Sc$_{4}$RuPd$_{3}$ in P4/mmm | vdW-DF2 | average DOS within approximately ±0.4 eV of the Fermi level: 0.595 states/eV per atom
epsilon-Fe$_{3}$Ge, lead substituting for germanium, 1/6 substitution | HSE03 (remark: doubtful: the cells may differ in a second way, such as a distortion that only some of them made, so their differences needn't come from the stated change) | average DOS within approximately ±0.4 eV of the Fermi level: 0.386 states/eV per atom | spin polarization around the Fermi energy: -36.38 % | total spin magnetic moment of the cell: 52.5 Bohr magnetons | highest spin moment of any atom: 3.100 Bohr magnetons
ordered Cu$_{4}$Sn$_{0.5}$Ge$_{0.5}$ in P422 | LDA (VWN) | average DOS within approximately ±0.4 eV of the Fermi level: 0.311 states/eV per atom
NiAs-type IrSn in P63/mmc, Zr substituting for Sn, 12.5% Zr | optB86b-vdW | average DOS within approximately ±0.4 eV of the Fermi level: 0.491 states/eV per atom
Ba$_{4}$Cu$_{3}$Zn in Pmm2 | AM05 | average DOS within approximately ±0.4 eV of the Fermi level: 0.692 states/eV per atom
HfIrIn in P$\bar{6}$2m, neutral hafnium vacancy defect, supercell of 27 atoms | DFT-PBEsol | average DOS within approximately ±0.4 eV of the Fermi level: 0.566 states/eV per atom
Sr$_{2}$Rh$_{4}$Ga$_{3}$Sn in P$\bar{4}$m2, neutral antisite tin on the gallium sublattice (5-fold site), supercell of 30 atoms | BLYP | average DOS within approximately ±0.4 eV of the Fermi level: 0.458 states/eV per atom
MgSc$_{2}$In in Pmmm, neutral scandium vacancy defect, supercell of 32 atoms | r2SCAN+SOC | average DOS within approximately ±0.4 eV of the Fermi level: 0.854 states/eV per atom
PdAu in C2/m, neutral Au vacancy, 36-atom cell | hybrid DFT (HSE06) | average DOS within approximately ±0.4 eV of the Fermi level: 0.536 states/eV per atom
Sc$_{3}$ZrO$_{6}$ in P2$_{1}$/m | r2SCAN+rVV10 | average DOS within approximately ±0.4 eV of the Fermi level: 0.095 states/eV per atom
CrB-type zirconium monosilicide, germanium substituting for silicon, 1/12 substitution | vdW-DF2 | average DOS within approximately ±0.4 eV of the Fermi level: 0.353 states/eV per atom
body-centered cubic niobium, substitutional aluminum impurity, 1/32 substitution | vdW-DF3-opt1 | average DOS within approximately ±0.4 eV of the Fermi level: 1.284 states/eV per atom
USbTe in P4/nmm, neutral uranium vacancy defect, supercell of 24 atoms | DFT (r2SCAN) | average DOS within approximately ±0.4 eV of the Fermi level: 0.864 states/eV per atom | spin polarization around the Fermi energy: 72.57 % | highest spin moment of any atom: 2.460 Bohr magnetons
BaPtN in P4$_{2}$/mmc, neutral nitrogen vacancy defect, supercell of 24 atoms | DFT-PBEsol | average DOS within approximately ±0.4 eV of the Fermi level: 0.390 states/eV per atom
Hf$_{2}$RhAu$_{3}$ in P4mm, zirconium substituting for hafnium (next to 6 Au and 4 Rh), 1/8 substitution | DFT (r2SCAN) | average DOS within approximately ±0.4 eV of the Fermi level: 0.415 states/eV per atom
Zr$_{6}$IrSn$_{2}$ in P$\bar{6}$2m, antimony substituting for tin, 1/6 substitution | r2SCAN+SOC | average DOS within approximately ±0.4 eV of the Fermi level: 0.904 states/eV per atom
Hf$_{2}$Ti$_{6}$C$_{5}$ in Cm, tantalum substituting for hafnium (4-fold site), 1/4 substitution | optB88-vdW | average DOS within approximately ±0.4 eV of the Fermi level: 0.485 states/eV per atom
IrRhCuSi in F$\bar{4}$3m, palladium substituting for copper, 1/8 substitution | hybrid DFT (HSE06) | average DOS within approximately ±0.4 eV of the Fermi level: 0.290 states/eV per atom
Sr$_{2}$NiH$_{5}$ in I4mm, neutral native strontium interstitial, supercell of 32 atoms | hybrid DFT (HSE06) (remark: doubtful: the cells may be in different spin or electronic states, so their differences needn't come from the stated change) | average DOS within approximately ±0.4 eV of the Fermi level: 0.162 states/eV per atom
ordered TaMoS$_{3.5}$Te$_{0.5}$ in P3m1, neutral molybdenum vacancy defect (site 1 of 2), supercell of 36 atoms | r2SCAN+D3(BJ) | average DOS within approximately ±0.4 eV of the Fermi level: 0.438 states/eV per atom
NbWMo$_{2}$Se$_{8}$ in Imm2, neutral antisite tungsten on the selenium sublattice (site 2 of 4), supercell of 24 atoms | rVV10 | average DOS within approximately ±0.4 eV of the Fermi level: 0.467 states/eV per atom
HgBiAs in P3m1, neutral Bi-on-As antisite, 27-atom cell | DFT (r2SCAN) | average DOS within approximately ±0.4 eV of the Fermi level: 0.227 states/eV per atom
ZrNi$_{4}$Ga in F$\bar{4}$3m, neutral antisite zirconium on the nickel sublattice, supercell of 24 atoms | AM05 | average DOS within approximately ±0.4 eV of the Fermi level: 0.717 states/eV per atom
Ge$_{6}$SiC in R3m | GFN1-xTB (tight binding) | average DOS within approximately ±0.4 eV of the Fermi level: 0.159 states/eV per atom